Calculated properties

When SnRh2BaAs in I4mm is calculated with r²SCAN, the bulk modulus is 68 GPa.

We ran r²SCAN on MgRu2Ge2 in P4/mbm and found that its bulk modulus is 176 GPa.

We ran r²SCAN on Au3RhMg4 in P4/mmm and found that its bulk modulus is 100 GPa.

We ran r²SCAN+U+rVV10 on CoRe2O8·4H2O in P-1 and found that its bulk modulus is 22 GPa.

We ran r²SCAN+rVV10 on Bi5La6Te in C2/m and found that its bulk modulus is 55 GPa.

When MnCs2S2 in Ibam is calculated with r²SCAN+rVV10, the bulk modulus is 26 GPa.

When ZrGe3 in Cmcm is calculated with r²SCAN, the bulk modulus is 108 GPa.

When CrMoAs2 in Pmc2_1 is calculated with r²SCAN, the bulk modulus is 110 GPa.